Computed values

Formula	System	Functional	Remark	Result
α-cristobalite SiO2(101) slab with single (Q3) silanols at a coverage of 4.9 nm⁻²	surface O atom (bonded to Si, and to Hf of the adsorbate; 0.2 Å below the adsorbate-free surface's top heavy atom) beside the adsorbed product of the step O-Hf(C5H5)(NMe2)2* + H → O-Hf(C5H5)(NMe2)(NMeCH2)* + H2 (earlier: HfCp(NMe2)3 binds at O-H and loses NMe2 as HNMe2), θ = 0.61 nm⁻²	r²SCAN ΔSCF on r²SCAN+rVV10 geometries	its lab check passed, but had no case like this; the product may have lower forms	O 1s BE (vs. E_vac of the adsorbate-free surface, one-point calibration to experiment) 536.54 eV; O 1s binding energy shift relative to the substrate peak -1.43 eV; O 1s initial-state shift vs. the substrate line -0.66 eV; screening component of the substrate-referenced oxygen 1s binding-energy shift -0.77 eV
overall reaction WF6(g) + (3/2) SiH2Cl2(g) = W(s) + (3/2) SiF4(g) + 3 HCl(g)	-	optB88-vdW//rev-vdW-DF2	this method missed its lab check, putting depositions too far uphill	ZPE-uncorrected reaction energy (electronic energies only) -2.33 eV; ΔG at 200 °C with each gas at 1 bar -3.50 eV; ΔG at 300 °C with each gas at 1 bar -3.73 eV; ΔG at 400 °C with each gas at 1 bar -3.97 eV
In-Ga-Zn oxide (amorphous, 3:1:1 metal atomic ratio)	O atom (bonded to 1 In, 1 Ga and 1 Zn; 3.38 Å from the defect) at an O vacancy (charge 0; the missing O was bonded to 1 In and 3 Zn; nearest metals In at 1.2 Å, Zn at 2.0 Å, Zn at 2.4 Å, Zn at 2.8 Å and Zn at 3.3 Å)	r²SCAN	such values missed their lab check; a learned potential made the glass	electric quadrupole coupling constant C_Q of the O-17 nucleus 4.43 MHz; quadrupolar asymmetry parameter ηQ 0.63
gaseous H2O	name: water	binary-encounter-Bethe (BEB) theory on Hartree-Fock orbitals with an ωB97M-V threshold	not checked against measurements	total ionization cross section at an incident electron energy of 200 eV 2.03 Å²; total ionization cross section at an incident electron energy of 500 eV 1.27 Å²; total ionization cross section at an incident electron energy of 1000 eV 0.790 Å²
Cu/Ru/Cu sandwich with fcc (111) leads and a 4-plane hcp Ru(0001) spacer	bottom-up layer order, 13:12:13 surface meshes in the common cell, largest strain 1.8%, in-plane misorientation of close-packed rows 16° between layers 1 and 2 and 16° between layers 2 and 3, crystal axes of the two leads aligned	PBEsol + Landauer transport	the same calculation in r2SCAN missed its lab check on sharp joins of pure metals; an idealized interface	RA product 1.11 fΩ m²; mean electron reflection probability 55.3 %; Landauer conductance per unit area 0.4970 ×10¹⁵ S/m²
a free-standing (100) film of 6 cation layers cut from polar orthorhombic (Pca21) ZrO2	polar axis c, bare	HSE06 on r²SCAN+rVV10 geometries	this method missed its lab check; the k-mesh can miss a band edge	IP (bulk VBM, average of both sides) 8.54 eV
Au(111) (clean surface)	ordered monolayer of the phosphonic acid C4H11O3P (R-PO(OH)2 → RPO3H* + ½ H2, R = butyl), coverage 4.58 molecules nm⁻², 1 per surface cell	r²SCAN+rVV10 on rev-vdW-DF2 geometries	not checked against measurements; without the herringbone reconstruction	reaction energy per molecule relative to the uncoated surface and gas-phase molecules (negative = favorable) -0.86 eV; substrate work function before coating 5.25 eV
amorphous InGaZnO4	O atom (neighbours Zn at 1.98 Å (which has 5 O), In at 2.04 Å (5 O), In at 2.14 Å (5 O)), quenched structure 1, no defects, broadening of 1 eV, energy axis shifted so the ZnO peak matches experiment	LAK with a full core hole on r²SCAN geometries	such values missed their lab check; a learned potential made the glass	photon energy at which the O K-edge absorption cross section first reaches 0.25 Mb 531.01 eV; normalized first moment of the O K-edge XAS spectrum over 528–548 eV 538.32 eV; O K-edge NEXAFS peak position (1st of 2) 532.4 eV; energy of the 2nd of 2 maxima in the oxygen K-edge X-ray absorption spectrum 537.5 eV